bcc W(110) / 3 atomic planes of Ta-terminated rock-salt TaN(111) / fcc Cu(111) junction, listed from the bottom up, matched at 10:9:12 surface cells, strained by up to 4.1%, each crystal's close-packed rows turned from the last one's by 0° then 29°
functional: r2SCAN
remark: an idealized interface
net Bader charge per unit area of the lower W: -2.8 e/nm²
Bader charge per area on the TaN (positive = electron deficit): 6.8 e/nm²
σ_Bader(Cu, top): -4.0 e/nm²

corundum (Al₂O₃), C_Al–N_O center, in its lowest form at each charge
functional: r2SCAN
remark: not checked against measurements
algebraically smallest eigenvalue of Pij, the elastic dipole tensor, in the -2 charge state with EF at the valence-band edge (positive if the crystal expands): 7.3 eV
middle eigenvalue of the elastic dipole tensor, charge state -2, EF at the valence band maximum (positive for lattice expansion): 18.2 eV
highest elastic dipole principal value for the defect with charge -2, Fermi level at the top of the valence band (expansion positive): 26.9 eV